DFT results

At the DFT (r2SCAN) level, Li2GeSe2Te (Imm2) shows a volumetric mass density of 3.986 g cm⁻³, an average nearest-neighbor distance ⟨dNN⟩ of 2.442 Å, a unit-cell parameter a of 4.124 Å, a lattice parameter b of 12.29 Å, a lattice parameter c of 6.118 Å and a mean distance between the lithium site and the 4 closest atoms of 2.608 Å. At the DFT-PBEsol level, BeCuAgGeSe₄ (I4̄) shows a calculated bandgap energy of 0.0 eV. At the PET-OMAD-S (machine-learned potential) level, PbSi₄C₃Ge₂ (Cm) shows a bulk modulus K of 121 GPa. According to WC, ScZrCo₄ (F4̄3m) has an enthalpy of formation of -0.4 eV atom⁻¹. At the DFT (r2SCAN) level, Mg₂CdS₃ (Cc) shows a mean distance between the cadmium site and the 4 closest atoms of 2.546 Å. According to BEEF-vdW, TiTaMo₂ (F4̄3m) has a single-crystal elastic constant C44 of 57.53 GPa, a ν_VRH of 0.353, a longitudinal sound speed in the polycrystalline material of 5.195 km s⁻¹, a transverse acoustic velocity vT in polycrystalline form of 2.473 km s⁻¹ and an elastic Debye temperature θD of 325.6 K. According to MACE-MPA-0 (machine-learned potential), BaSr₂Mg (P4/mmm) has a single-crystal elastic constant C44 of 11.77 GPa, a ν_VRH of 0.235, a longitudinal sound speed in the polycrystalline material of 3.023 km s⁻¹, a transverse acoustic velocity vT in polycrystalline form of 1.778 km s⁻¹ and an elastic Debye temperature θD of 161.9 K. At the hybrid DFT (HSE06) level, Li₄BaSb₂ (R3̄m) shows a calculated direct gap Eg,dir of 1.678 eV.